Simulation summary

DD-r²SCAN run on ZrSiO4 (space group I41/amd), vacancy of Si, net spin 0 μB at charge -2 and 1 μB at charge -3, in a metastable form at charge -2 (remark: one charge is never the lowest (negative U)) finished: (-3/-2) charge transition level above the VBM = 2.53 eV, (-3/-2) charge transition level below the CBM = 5.15 eV
DFT-r2SCAN run on zinc-blende CdTe (space group F-43m), Ti on Cd's site, in its lowest form at each charge (remark: not checked against measurements) finished: (0/+1) charge transition level above the VBM = 0.67 eV, rate of change with pressure of E_T − E_V for the (+1/0) level = -11 meV/GPa, pressure coefficient of the energy separation from the (+1/0) level up to the CBM = 91 meV/GPa